First-principles data

With r2SCAN+rVV10, we obtain for the reaction Si-O + NH3 → Si-NH2 + H-O of one molecule with one Si-O bond in Si32P4O74 supercell representing PSG with Si/P = 8 (one typical site, d(Si–O) = 1.62 Å, ∠Si–O–Si = 131°, attacked Si coordination 4 O, leaving O coordination 2 Si, molecule not yet present) (remark: the glass is a bond-switching model) a Bader charge of the attacked Si of 3.26 e and a Bader charge of the leaving O of -1.62 e. With r2SCAN on r2SCAN+rVV10 geometries, we obtain for an F atom (bonded to C) of intact adsorbed CF on bare (111)-oriented rhodium surface (adsorbed at a surface density of 1.01 × 10¹⁴ per cm²) a Bader charge of F (ground state) of -0.65 e, a Bader charge of F (with the core hole, counting its charge) of 0.00 e and an adsorbate's gain of Bader electrons with the core hole (which overstates the charge transfer) of 0.77. Calculations on C substituting for O in monoclinic HfO2 (space group P21/c) (4-fold Hf-coordinated O site, mean distance 2.20 Å, total magnetic moment 0 μB for q = 0 and 1 μB for q = -1) with DD-r2SCAN (remark: one charge is never the lowest (negative U); a lower electronic state was found; from an extrapolated curve; such values missed their lab check) yield a relaxation energy (charge -1, from the geometry of charge 0) of 3.65 eV. With PBEsol on rescaled r2SCAN geometries, we obtain for a free-standing 0.68 nm thick (110) film of WSi2 (space group I4/mmm) (3 atomic layers, with 5.6 F atoms/nm² adsorbed in an ordered layer on the top face, 300 K, current along [1-10]) (remark: not checked against measurements) a ballistic conductance per width (Fermi level shifted by -0.2 eV) of 3.52 G₀/nm, a ballistic conductance per width (Fermi level shifted by -0.1 eV) of 4.86 G₀/nm, a ballistic conductance per width (Fermi level shifted by +0.1 eV) of 5.07 G₀/nm and a ballistic conductance per width (Fermi level shifted by +0.2 eV) of 4.70 G₀/nm. With rev-vdW-DF2, we obtain for Ru(10-11) bearing a Cp adlayer (surface cell area 1.59 nm²) (remark: at best metastable in rev-vdW-DF2; a forced packing, past saturation) a work function (5.0 per nm²) of 4.21 eV and a mean Bader charge per adsorbate (5.0 per nm²) of -0.39 e. Calculations on SiH2 on Ni-terminated δ-Ni2Si(100), indexed with b < a < c with rev-vdW-DF2 yield a net Bader charge on the adsorbate of 0.21 e, a work function change on adsorption (one adsorbate per 1.05 nm²) of 0.02 eV and a highest harmonic wavenumber of the adsorbate of 2086 cm-1. With PBE0-D3(BJ), we obtain for gaseous SiF3(OtBu) a dipole moment of 3.11 D, a HOMO energy of -9.03 eV, a calculated HOMO-LUMO gap of 8.68 eV, a zero-point energy of 358.1 kJ/mol, a standard entropy at 298 K of 425 J/(mol K) and a harmonic wavenumber of the strongest infrared band of 1140 cm-1. With PBEsol on r2SCAN geometries, we obtain for gallium interstitial in amorphous Si3N4 (total charge +2, E_F halfway between the band edges, sample mean over cells with the metal at each cell's lowest-energy site) (remark: not checked against measurements; a learned potential made the glass; the guest binds to a flaw of the glass in some cells; the glass settled further in some cells; charge or spin leaves the guest in some cells) a solution energy (against bulk Ga) of 1.93 eV and a solution energy (against a free Ga atom) of -1.14 eV. Calculations on the band of the antisymmetric deformation of CH3 bonded to Si (4 modes per cell) at the reacting site after the step O-H* + SiMe3Cl → O-SiMe2Cl* + CH4 on amorphous SiO2 surface with 4.1 OH groups per nm² (cell area 1.5 nm²) with r2SCAN+rVV10 (remark: such values missed their lab check in r2SCAN+rVV10; one small patch, and a learned potential made the glass; the product may have lower forms) yield a harmonic wavenumber of the band's lowest mode of 1426 cm-1 and a harmonic wavenumber of the band's highest mode of 1442 cm-1. Calculations on the elementary step H2(ads) + Cl(ads) → HCl(ads) + H(ads) on Ir(111) with rev-vdW-DF2 (remark: this method missed its lab check; only an estimate, as no saddle converged) yield an activation barrier from the separately adsorbed reactants of 0.24 eV. With r2SCAN+rVV10, we obtain for the reaction Ga (adatom) + Sb (top layer) → Ga (top layer) + Sb (adatom) (incorporation of an adatom) on clean Si(001)-2×1, with its top layer of Sb (2.36 nm² supercell) a change in the cell's outward dipole (with Ga in the top layer, and the Sb atom that it displaced as an adatom nearby, from the slab with Ga as an adatom) of -0.05 e Å. With r2SCAN meta-GGA, we obtain for an O atom (bonded to 3 Ga; 2.96 Å from the defect) at interstitial H (charge -1; as H on metal; nearest metals Ga at 1.6 Å, Ga at 2.2 Å, Ga at 2.5 Å, Ga at 2.6 Å and Ga at 3.2 Å) in Ga2O3 (amorphous) (remark: not checked against measurements; a learned potential made the glass; usually not the lowest form at this charge; includes a lasting rearrangement of the glass; without the cell's charged background, about 0.2 eV higher per unit of positive charge; with the core hole its sign may differ) an initial-state O 1s binding-energy shift (relative to its element's mean in the defect-free film) of -0.56 eV and an initial-state O 1s binding-energy shift (relative to the same atom without the defect) of -0.43 eV.